Computed values

At the r2SCAN+SOC level, a neutral Hf vacancy (site 2 of 2) in Hf4MoC5 (R-3m) (30-atom cell) shows an average DOS within approximately ±0.4 eV of the Fermi level of 0.379 states/eV per atom.